At the r2SCANh level, Cd1 Cs1 Te3 Tm1 (Cmcm) (at the r2SCAN+rVV10 geometry) (remark: 4f levels left out) shows a computed E$_{g}$ of 2.4 eV. In the lab, it shows a band gap of 2.01 eV (orthorhombic).